DFT results

Within DFT-r2SCAN, Y5Te [P4/mmm] is found to have a volume per atom of 31.1 Å3/atom.

Within DFT-r2SCAN, Y3Ag2Ga [P4/mmm] is found to have an unscreened Drude plasma frequency ħω_p of 3.62 eV, a smallest principal value of unscreened ħω_p of 3.12 eV, an energy of the lowest-lying plasmon of 11.88 eV, a LSPR quality factor −ε′/ε″ (λ = 633 nm) of 0.31, an αs (opaque sample) of 43 % and a daylight transmittance of a 10 nm film of 34 %.

Ti3Ge [Pm-3n] was studied in DFT-r2SCAN, where its E_form equals -0.44 eV atom⁻¹.

Within DFT-r2SCAN, NaScP2O7 [P21/c] is found to have a bulk-to-shear modulus ratio of 1.77, a longitudinal sound velocity of 6.15 km/s, a transverse speed of sound of 3.49 km/s, a Debye sound velocity vD of 3.88 km/s, a Debye temperature θD of 493 K and an amorphous limit of the lattice thermal conductivity of 1.3 W/m-K.

Nb2MoCo [P4/mmm] was studied in DFT-r2SCAN, where its E_form equals -0.10 eV atom⁻¹.

CrFeSb [F-43m] was studied in DFT-r2SCAN, where its CIE 1976 lightness equals 71, its CIE 1976 a* coordinate equals -2, its CIE b* equals -4 and its CIELAB chroma C* equals 5.

Within DFT-r2SCAN, Sr2BiOsO6 [C2/m] is found to have a net magnetization of 0.00 μB/atom.

TlMnVCl6 [C2] was studied in r2SCAN+U+rVV10, where its nearest-neighbour V–Cl distance equals 2.38 Å, its nearest-neighbour Mn–Cl distance equals 2.52 Å and its nearest-neighbour Tl–Cl distance equals 3.13 Å.

Within DFT-r2SCAN, La2FeN3 [Immm] is found to have an average spin moment per Fe atom including induced moments of 2.81 Bohr magnetons.

AuInSn [Pnma] was studied in DFT-r2SCAN, where its average Bader charge of Au equals -1.05 e, its average Bader charge of In equals 0.56 e and its average Bader charge of Sn equals 0.48 e.

Ba2IrPdIn4 [Amm2] was studied in DFT-r2SCAN, where its unscreened Drude plasma frequency ħω_p equals 3.50 eV, its smallest principal value of unscreened ħω_p equals 3.23 eV, its energy of the lowest-lying plasmon equals 10.85 eV, its LSPR quality factor −ε′/ε″ (λ = 633 nm) equals 0.25, its αs (opaque sample) equals 43 % and its daylight transmittance of a 10 nm film equals 34 %.

YPd2Al2 [P4/nmm] was studied in DFT-r2SCAN, where its CIE 1976 lightness equals 83, its CIE 1976 a* coordinate equals 3, its CIE b* equals 17 and its CIELAB chroma C* equals 17.

LiAgCl2 [I-42d] was studied in DFT-r2SCAN, where its ΔE_hull equals 24 meV/atom, its atomization energy per atom equals 3.09 eV atom⁻¹ and its crystal density equals 3.32 g/cm3.

Hf2Co2Ir2ZnIn [P-4m2] was studied in DFT-r2SCAN, where its nearest-neighbour Co–Zn distance equals 2.69 Å, its nearest-neighbour Hf–Co distance equals 2.69 Å, its nearest-neighbour Hf–Ir distance equals 2.70 Å and its nearest-neighbour Ir–In distance equals 2.75 Å.

EuInGe2O7 [C2] was studied in DFT-HSE06, where its computed bandgap energy equals 3.55 eV.

K3CeF7 [Cm] was studied in DFT-r2SCAN, where its average volume of potassium atoms by Bader partitioning equals 19.5 Å3, its average volume of cerium atoms by Bader partitioning equals 15.4 Å3 and its average volume of fluorine atoms by Bader partitioning equals 17.0 Å3.